DFT results

## m-hafnium(IV) oxide, interstitial N atom, charge +3, C1 symmetry, local vibrational mode: the highest of 3, mainly a stretch of O-N
r²SCAN results
fraction of the mode's kinetic energy localized on the defect's N atom: 0.58
mode kinetic energy fraction on O at 1.26 Å from the defect's N: 0.38
mode kinetic energy fraction on O at 1.28 Å from the defect's N: 0.04

## C15 ScIr$_2$, crystal structure from r2SCAN
HSE06 results
remark: the lattice has imaginary phonons at 295 K in one or more functionals
product of bulk resistivity and electron mean free path, ρ₀λ, for constant mean free path: 19.8 ×10⁻¹⁶ Ω m²

## gas-phase reaction AlH2F → AlH + HF
transition-state theory on ωB97M(2)//PBE0-D3(BJ) results
remark: not checked against measurements
log10 of the high-pressure-limit rate constant in s⁻¹ at 200 °C: -23.5
log10 of the high-pressure-limit rate constant in s⁻¹ at 300 °C: -16.9
log10 of the high-pressure-limit rate constant in s⁻¹ at 400 °C: -12.3

## first intermediate in the aqueous cleavage of the Si-O bond of Si(NH2)2(OH)-OSiH3 (a cluster model of silicon oxynitride) by acid hydrolysis with H3O⁺, 3 further explicit waters, etchant at 1 mol/L, associative path; at this point: adduct
B3LYP-D4/C-PCM results
Si–O(leaving group) distance: 1.647 Å